DFT results

| Compound | Space group | Functional | E_vac − E_F [eV] |
|---|---|---|---|
| (01-18) VW4 surface | R-3m, rhombohedral | DFT-r2SCAN | 4.48 |
| (010) KP2PdRb surface | Cmc21, orthorhombic | r²SCAN+rVV10 | 1.51 |
| (102) Fe3Ir3Rh2 surface | P4/mmm, tetragonal | DFT-r2SCAN | 4.57 |
| (101) Ba2BiO6Pb surface | C2/m, monoclinic | DFT-r2SCAN | 3.89 |
| (201) Cr2MnO6 surface | P42/mnm, tetragonal | DFT-r2SCAN | 6.54 |
| (0001) AlBi2Rh3 surface | P-62m, hexagonal | DFT-r2SCAN | 4.20 |
| (111) GaPd8Pt2 surface | C2/m, monoclinic | DFT-r2SCAN | 4.99 |
| (101) NbO4Sr2 surface | I4/mmm, tetragonal | DFT-PBEsol | 2.50 |